4H-SiC in P63mc, Si on C's site next to interstitial O, on the quasi-cubic site of C, net spin 1 μB at charge +3 and 0 μB at charge +2; r2SCAN meta-GGA (remark: one charge is never the lowest (negative U); one charge would lose its carrier to a band; such barriers missed their lab check, and real ones can be far lower); classical barrier to hole trapping by the defect in charge state +2, from configuration-coordinate curves: 0.21 eV; Marcus barrier for hole capture in charge state +2: 0.20 eV
monolayer MoS<sub>2</sub> capped with amorphous SiO<sub>2</sub>, O vacancy (charge 0; 2.7 Å into the amorphous SiO2 from the interface; nearest its centre are Si at 1.4 Å, Si at 1.4 Å and O at 2.3 Å) in a stack; PBEsol on HSE06+D3(BJ) geometries (remark: atoms' shifts narrowly missed their lab check; one small model of the interface); defect-induced Si 2p core-level binding energy shift (initial-state approximation, single atom at 1.4 Å from the defect centre, lower-valued of 2 groups there): -0.21 eV; defect-induced chemical shift of the silicon 2p binding energy (initial state, one atom, higher-valued of 2 environments at 1.4 Å from the defect centre): -0.07 eV; defect-induced O 1s core-level binding energy shift (initial-state approximation, single atom at 2.3 Å from the defect centre, lower-valued of 2 groups there): -0.01 eV; defect-induced chemical shift of the oxygen 1s binding energy (initial state, one atom, higher-valued of 2 environments at 2.3 Å from the defect centre): 0.11 eV; defect-induced O 1s BE shift in the initial-state approximation (one atom, 2.4 Å from the defect center): 0.14 eV; defect-induced ΔE<sub>B</sub>(O 1s) (initial state, averaged over 2 atoms 2.7 Å from the defect center): -0.07 eV
amorphous In-Ga oxide (In:Ga = 3:1), Ga atom (neighbours O at 1.78, 1.83 and 1.87 Å; nearest metal Ga at 3.00 Å; 1.4 Å from the defect) with the most spin in its sphere at an O vacancy with one H 3.9 Å away (charge 0; as H on metal; the missing O was bonded to 1 In and 2 Ga; the metals nearest to the vacant site are Ga at 1.4 Å, In at 2.2 Å, In at 2.5 Å, In at 2.6 Å and In at 3.6 Å); HSE06 on r2SCAN geometries (remark: not checked against measurements; a learned potential made the glass; this method's Ga and In couplings were 30 to 70% too small in two measured radicals; the isotropic part lacks core polarization; this form is never the stable one in HSE06); isotropic component of the ⁶⁹Ga hyperfine coupling tensor: 1127 MHz; smallest-magnitude principal value of the ⁶⁹Ga hyperfine tensor: 1060 MHz; principal ⁶⁹Ga hyperfine coupling constant of intermediate magnitude: 1064 MHz; largest-magnitude principal value of the ⁶⁹Ga hyperfine tensor: 1257 MHz
ZnO:Y with compensating cation vacancies, layered hexagonal with the layers fixed flat, cation-site fractions 4.17% Y and 2.08% vacant, zero external stress, random alloy modelled by one Zn<sub>45</sub>Y<sub>2</sub>O<sub>48</sub> SQS; DFT (PBEsol) (remark: not checked against measurements); lattice constant a: 3.431 Å; c lattice parameter: 4.469 Å
clean wurtzite ZnO(10-10) slab, ordered monolayer of the amine C8H19N (R-NH2 → RNH2*, R = octyl), surface density 3.98 molecules per nm², 2 in each cell; rev-vdW-DF2 (remark: not checked against measurements); grafting energy per molecule from the vapour onto the ungrafted surface (favourable when negative): -1.95 eV; areal reaction energy ΔE/A (uncoated surface and gas as reference, ΔE < 0 favorable): -7.8 eV/nm²
amorphous In<sub>2</sub>O<sub>3</sub>, In atom (neighbours O at 2.04, 2.04, 2.05 and 2.12 Å; nearest metal In at 3.21 Å), quenched structure 7, no defects; LAK ΔSCF on r2SCAN geometries (remark: not checked against measurements; a learned potential made the glass); In 3d core-level shift (CLS) from the mean In binding energy in the pristine film: 0.32 eV
BBr<sub>3</sub> + TiCl<sub>4</sub> → BBr<sub>2</sub>Cl + TiBrCl<sub>3</sub> (gas-phase ligand exchange); transition-state theory with Eckart tunneling on PBE0-D3(BJ)//ωB97X-D3(BJ) (remark: not checked against measurements); common logarithm of the high-pressure limiting rate coefficient in cm³ molecule⁻¹ s⁻¹ at 100 °C: -18.9; common logarithm of the high-pressure limiting rate coefficient in cm³ molecule⁻¹ s⁻¹ at 200 °C: -18.0; common logarithm of the high-pressure limiting rate coefficient in cm³ molecule⁻¹ s⁻¹ at 300 °C: -17.4; common logarithm of the high-pressure limiting rate coefficient in cm³ molecule⁻¹ s⁻¹ at 400 °C: -17.0
the reaction Ir(C2H4)2(acac)* → Ir(C2H4)2* + acac* on Ir(211) precovered with 6.6 CH3 per nm², 1.82 nm² cell, acac: acetylacetonate; rev-vdW-DF2 (remark: this method missed its lab check on clean surfaces' barriers; the barrier may be far too high, as the path may not begin at the reactant's lowest pose; DFT didn't follow the whole path; it binds differently on the clean surface); difference in gas-referenced transition-state energy between the covered and clean surfaces (covered − clean): 3.23 eV
tetragonal copper dialuminide in I4/mcm, Nb<sub>Al</sub>; optB86b-vdW on r2SCAN geometries (remark: not checked against measurements); solution energy of Nb relative to bulk Nb and bulk Al: 0.30 eV
gaseous BMe2(OH2), name: aquadimethylboron; binary-encounter-Bethe (BEB) theory on G0W0 levels//ωB97X-D3(BJ) (remark: not checked against measurements); electron energy at the peak of the ionisation cross section: 70 eV
amorphous Si3N4 with 4.3 NH2 and 4.3 NH per nm², band of the symmetric N-H stretch of hydrogen-bonded NH2 bonded to Si (one mode per cell) at the reacting site after the step N-H* + Hf(NMe2)4 → N-Hf(NMe2)3* + HNMe2, 1.2 nm² cell; DFT (PBEsol) (remark: not checked against measurements; one small patch, and a learned potential made the glass; the product may have lower forms; rough, from few k-points); integrated IR absorption intensity per cell, summed over both in-plane polarisations: 130 km/mol
amorphous HfO<sub>2</sub> with 6.7 OH groups/nm², N atom (in C9H17N2Zr; bonded to 2 C and Zr) of the adsorbed product of the step O-H* + ZrCp(NMe2)3 → O-Zr(C5H5)(NMe2)2* + HNMe2, adsorption density 0.84 nm⁻²; r2SCAN ΔSCF on r2SCAN+rVV10 geometries (remark: its lab check passed, but had no case like this; one small patch, and a learned potential made the glass; the product may have lower forms); N 1s binding energy (referenced to the vacuum level of the adsorbate-free surface, calibrated to one measured line): 401.83 eV